Calculated properties

Crystal & Space group & System & Theory & Remark & Result \\
\hline
atomic I adsorbed on N-terminated ε-TaN(10-11) & - & - & rev-vdW-DF2 & - & nearest-neighbour I_ads–Ta_surf distance 2.83 Å \\
α-aluminium oxide & No. 167 & Mo-for-Al substitution, lowest formation energy configuration for each q & hybrid DFT (HSE06) & the supercell may bias an open shell's anisotropy; not checked against measurements & change in defect formation energy at -1.5% volumetric strain under hydrostatic deformation, charge state -1, Fermi level at the VBM 266 meV; change in defect formation energy at +1.5% volumetric strain under hydrostatic deformation, charge state -1, Fermi level at the VBM -258 meV; ΔE$_{form}$ (-2% biaxial strain, (001) plane, q = -1, E$_{F}$ at VBM) 553 meV; ΔE$_{form}$ (+2% biaxial strain, (001) plane, q = -1, E$_{F}$ at VBM) -824 meV; formation energy change ΔE$_{form}$ at the VBM for defect charge -1 (uniaxial stress ∥ [100], -1% strain) 76 meV; formation energy change ΔE$_{form}$ at the VBM for defect charge -1 (uniaxial stress ∥ [100], +1% strain) -145 meV \\
H adatom on the Ir(111) surface with an initial I areal density of 6.8 nm⁻² & - & cell cross-section 1.03 nm^2 & optB88-vdW//rev-vdW-DF2 & the same calculation in rev-vdW-DF2 missed its lab check on clean surfaces & ΔE$_{f}$ (vs. H$_{2}$(g)) 0.04 eV; coverage-induced change in adsorption energy from the clean surface (positive if weaker) 0.51 eV \\
wurtzite GaN with Mg on 18.8% of the cation sites and compensating vacancies on 6.25% of the N sites & - & 0 GPa, Ga$_{39}$Mg$_{9}$N$_{45}$ quasirandom supercell, single configuration & hybrid DFT (HSE06) & not checked against measurements & electromechanical coupling coefficient k_t² 3.0 % \\
intermediate in the aqueous oxidation of the Si-Si bond of Si(SiH3)F2-SiH3 (a cluster model of silicon) by Cl2 & - & 3 further explicit waters, etchant at 1 mol/L, multistep oxidation; at this point: adduct & ωB97M-V/SMD//B3LYP-D4 & - & Wiberg bond index (WBI) for the Si-Si bond to the departing group 0.92; net atomic charge of the silicon centre from intrinsic atomic orbitals 1.16 e; leaving-silicon IAO charge 0.31 e; Wiberg bond order (WBO) of the new silicon–oxygen bond 0.64 \\
sulfur at the Σ17 (410)[001] symmetric tilt boundary in face-centered cubic copper & - & 1 solute atom per 0.79 nm² & DFT-PBEsol & the same calculation in r2SCAN missed its lab check & segregation energy at the preferred site with respect to the substitutional position in bulk Cu (negative = exothermic) -0.94 eV \\
diamond cubic elemental silicon & - & substitutional Zn impurity, q = 0, S = 1, approx. C3v & hybrid DFT (HSE06) & the ground state is unsure; sensitive to the k-mesh & total spin population on the Si atoms 1.75 electrons; total spin population on the Zn atoms 0.25 electrons \\
the gas-phase protolysis BCl3 + HI → BCl2I + HCl & - & - & ωB97X-D3(BJ) & - & ΔS of reaction at 1 bar and 298 K 9.5 J/(mol K); ΔZPE of reaction 1.3 kJ mol⁻¹ \\
amorphous indium gallium zinc oxide (In:Ga:Zn = 5:1:6 in atomic ratio) with interstitial oxygen & - & local structure when q = 0: peroxide unit, one O bound to Ga/Zn at 1.88/1.98 Å, the other to Zn/Zn at 1.98/2.01 Å & DD-PBE0 & a learned potential made the glass; not checked against measurements, and a related check on crystals missed; a single hole may be bound too weakly; one site in one model; includes a lasting rearrangement of the glass & charge-state transition level (0/-1) under the CBM 0.51 eV; charge-state transition level (-1/-2) under the CBM 1.45 eV; charge-state transition level (0/-1) referenced to the VBM 2.31 eV; charge-state transition level (-1/-2) referenced to the VBM 1.37 eV \\
the reactant complex of the gas-phase ligand exchange IrCl3 + BH3 → IrHCl2 + BH2Cl & - & triplet & PBE0-D3(BJ)//ωB97X-D3(BJ) & not checked against measurements; strong spin-orbit coupling is left out & enthalpy relative to the separated reactants at 298 K -140.4 kJ mol⁻¹ \\
gas-phase ion-pair formation e⁻ + WCl5(NHMe) → WCl5⁻ + NHMe⁺ (rearranged) + e⁻ & - & - & r2SCAN-D4//ωB97X-D3(BJ) & not checked against measurements & reaction threshold energy from thermochemistry at 0 K 5.39 eV \\
Sb on N's site in free-standing monolayer h-BN & - & - & rev-vdW-DF2 & depends on the cell's size; a lower bound, as the guest's own compounds aren't counted; not checked against measurements & B-rich formation energy for charge state q = 0, with antimony supplied from solid Sb 3.65 eV; N-rich formation energy for charge state q = 0, with antimony supplied from solid Sb 6.20 eV \\